{"formula": "a-InGaZnO₄", "case": "O atom (bonded to 3 In and 1 Zn; 2.86 Å from the defect) at interstitial H (charge -1; as a hydroxyl; nearest metals Zn at 2.4 Å, Ga at 2.4 Å, Zn at 2.7 Å, In at 3.1 Å and In at 3.3 Å)", "xc": "HSE06 on r2SCAN geometries", "remark": "such values missed their lab check; a learned potential made the glass; metals trap two of the electrons, and in HSE06 such forms are almost never as stable as charge +1; includes a lasting rearrangement of the glass", "quadrupole coupling C_Q of ¹⁷O [MHz]": -2.14}
{"formula": "the reaction H2O* + O* → 2 OH* on Co/Si-terminated CoSi(100)", "xc": "rev-vdW-DF2", "remark": "this method missed its lab check; a lower minimum lies just before the saddle", "activation barrier from the separately adsorbed reactants [eV]": 0.04}